Hf2RhAu3 in P4mm, Mn substituting for Hf (next to 6 Au and 4 Rh), 1 in 8; MS1; near-Fermi-level density of states (DOS, window half-width ≈ 0.4 eV) 0.451 states/eV per atom; degree of spin polarisation around EF 8.31 %; total spin moment per cell 4.436 μ_B; largest local magnetic moment (spin contribution) 4.140 μ_B
SnZrSe₄ in P2₁/m, ultrathin sheet, 1 ML; TASK; electron band mass 0.66 mₑ